ωB97X-D3(BJ) gives the gas-phase IrF6 + In(CH3)3 ligand-exchange product complex before dissociation into Ir(CH3)F5 and In(CH3)2F (spin-3/2 state) an Ir-F internuclear distance for the bond broken in going from reactants to products of 4.27 Å, an Ir-F MBO (bond broken on reaction) of 0.00, an In-C internuclear distance for the bond broken in going from reactants to products of 4.98 Å, an In-C MBO (bond broken on reaction) of 0.00, a r(Ir–C) for the bond made in the reaction of 2.02 Å and a bond order (Mayer) of the Ir–C bond formed on going from reactants to products of 1.02.